Computed values

Li2HgSiO4 in I-42m
functional: r2SCAN
electron effective mass in the lightest direction: 0.34 m_0
heaviest principal electron mass: 0.47 m_0
conduction-band density of states effective mass: 0.37 m_0
energy separation to the next conduction band at the CBM: 4.62 eV
minimum energy separation to the next conduction band for states near the CBM: 4.56 eV
abs(E<sub>c</sub>↑ − E<sub>c</sub>↓): 0.00 eV

Mg<sub>7</sub>NaK<sub>6</sub>H<sub>8</sub>F<sub>13</sub> in Pmm2
functional: r2SCAN
electron effective mass in the lightest direction: 0.53 m_0
energy separation to the next conduction band at the CBM: 0.45 eV
minimum energy separation to the next conduction band for states near the CBM: 0.45 eV
abs(E<sub>c</sub>↑ − E<sub>c</sub>↓): 0.00 eV
hole effective mass in the lightest direction: 0.86 m_0
vertical energy spacing from the valence band edge to the next band below: 1.81 eV